Simulation summary

Task: estimate the r2SCAN result for near-interface W_Ga in an a-SiO2/a-InGaZnO4 stack (6.1 Å into the amorphous InGaZnO4 from interface 1) (remark: one site in one model; one charge is only metastable; the glass itself may hold the carrier; includes a wider rearrangement of the stack; an unsure charge correction; the same calculation in HSE06 missed its lab check).
Answer: defect level (+3/+2) above EV of a-InGaZnO4 1.85 eV